{"compound": "SiO2 on Si(111)", "system": "O atom (bonded to 2 Si at 1.59 to 1.68 Å with an angle of 148°; 1.6 Å from the defect's centre; 2.0 Å into the amorphous SiO2 from the interface) at a Si dangling bond (backed by two O and one Si) (charge +1; 1.2 Å into the amorphous SiO2 from the interface) in a stack", "method": "HSE06 ΔSCF", "remark": "atoms' shifts narrowly missed their lab check; one small model of the interface", "O 1s binding energy shift relative to the average inside the defect-free amorphous SiO₂ [eV]": 0.70}
{"compound": "Ir(acac)(CO)₂ + PH₃ → IrH(acac)(PH₂)(CO)₂ (gas-phase oxidative addition)", "system": "acac: acetylacetonate", "method": "ωB97X-D3(BJ)", "P···H distance for the cleaved bond in the product [Å]": 2.77, "MBO of the broken P–H bond in the product": 0.04, "length of the newly formed Ir–P bond in the product [Å]": 2.39, "Mayer's bond order for the new iridium-phosphorus bond in the reaction product": 0.89, "length of the newly formed Ir–H bond in the product [Å]": 1.58, "Mayer's bond order for the new iridium-hydrogen bond in the reaction product": 0.86}
{"compound": "β-Si₃N₄(0001) slab terminated by 6.0 NH₂ and 6.0 NH per square nanometer of surface", "system": "N atom (in a molecule with no bond to the surface; bonded to N and C) of intact adsorbed benzotriazole, coverage 0.67 per nm²", "method": "r2SCAN on r2SCAN+rVV10 geometries", "N Bader charge (ground state) [e]": -0.59}
{"compound": "α-Al₂O₃", "system": "(Zr_Al + Ca_Al) complex, in its lowest form at each charge", "method": "hybrid DFT (HSE06)", "remark": "not checked against measurements", "formation energy relative to the unstrained crystal at -1.5% hydrostatic volume strain, defect charge 0 [meV]": 553, "formation energy relative to the unstrained crystal at +1.5% hydrostatic volume strain, defect charge 0 [meV]": -539, "change in defect formation energy at -2% biaxial strain in the (001) plane for charge state 0 [meV]": 1410, "change in defect formation energy at +2% biaxial strain in the (001) plane for charge state 0 [meV]": -1334, "change in defect formation energy at -1% strain under uniaxial stress along [100] for charge state 0, most favorable orientation [meV]": 240, "change in defect formation energy at +1% strain under uniaxial stress along [100] for charge state 0, most favorable orientation [meV]": -240}
{"compound": "reaction of MoOCl₄ with CH₃SH to form MoO(CH₃S)Cl₃ and HCl in the gas phase", "method": "ωB97M-V//ωB97X-D3(BJ)", "κ_Eck at 100 °C for the highest-lying TS": 1.4, "κ_Eck at 200 °C for the highest-lying TS": 1.2, "κ_Eck at 300 °C for the highest-lying TS": 1.2, "κ_Eck at 400 °C for the highest-lying TS": 1.1}
{"compound": "Ga-site vacancy close to the HfO₂/GaN(0001) interface", "system": "4.2 Å into the GaN from interface 2, the N face, (000-1), of GaN against HfO2, at a site bonded to 4 N", "method": "hybrid DFT (HSE06)", "remark": "one site in one model; a metastable level; the defect moves or rebonds away from this site; this method missed its lab check; includes rebonding", "position of the vertical +1 → 0 level above the top of the valence band of GaN [eV]": 3.19, "reorganization energy in the final charge state, q = +1 → 0 [eV]": 2.19, "position of the vertical 0 → +1 level above the top of the valence band of GaN [eV]": 0.34, "reorganization energy in the final charge state, q = 0 → +1 [eV]": 0.66, "mass-weighted atomic displacement on charge capture or emission, ΔQ (+1/0) [amu^½ Å]": 13.5}
{"compound": "wurtzite GaN", "system": "(Sc_Ga + F_N) complex, charge 0", "method": "DFT (r2SCAN)", "Q_Ga (Bader, single atom at r = 2.3 Å from the defect centre) [e]": 1.45, "Q_Ga (Bader, single atom at r = 2.4 Å from the defect centre) [e]": 0.77, "Q_Ga (Bader, single atom at r = 2.5 Å from the defect centre) [e]": 1.66, "Q_N (Bader, single atom at r = 2.5 Å from the defect centre) [e]": -1.64, "Q_N (Bader, single atom at r = 2.8 Å from the defect centre) [e]": -1.66, "avg. Bader charge (2 N sites, 2.9 Å from defect center) [e]": -1.65}
{"compound": "H in place of one Ta atom 1.2 Å below the Si-terminated TaSi2(10-12) surface", "system": "H sits at the side of the vacancy, whose formation is included", "method": "BEEF-vdW on rescaled rev-vdW-DF2 geometries", "remark": "the same calculation in rev-vdW-DF2 missed its lab check on pure metals; metastable, as the impurity lies lower away from the site", "defect formation energy of substitutional H at Ta site, referenced to gaseous ½ H₂ and elemental solid Ta [eV]": 2.75, "segregation energy E_seg with respect to the same type of site at a depth of 4.2 Å (negative if this site is favoured) [eV]": -1.53}